Simulation summary

MgVSi (No. 129), pressure: 4 GPa; DFT-r2SCAN; DOS within ~0.2 eV of E_F: 0.498 states/eV per atom
CdHg2Zn2S5 (I-4m2); DFT-PBEsol; electron effective mass: 0.08 m0